{"compound": "wurtzite AlN", "space_group": "#186", "system": "vanadium replacing Al, charge 0, spin 1, about C3v symmetry, nucleus: Al with 4 N at 1.88 to 1.90 Å, 3.05 Å from the atom with the most spin, mean of 3 alike", "method": "DD-PBE0 on HSE06 geometries", "aluminum-27 nuclear quadrupole coupling eQV_zz/h [MHz]": 1.69, "Voronoi atomic spin population ρ [electrons]": 0.004}
{"compound": "θ-Al2O3", "system": "N_O-Va_O associate, charge 0, spin 1/2, on the O site with 3 Al at a mean 1.83 Å and the O site with 4 Al at a mean 1.93 Å, about Cs symmetry, nucleus: Al with 3 O at 1.75 to 1.78 Å, with the most spin", "method": "DD-PBE0 on HSE06 geometries", "remark": "this charge is never the stable one", "aluminum-27 nuclear quadrupole coupling eQV_zz/h [MHz]": 6.91, "Voronoi atomic spin population ρ [electrons]": 0.483}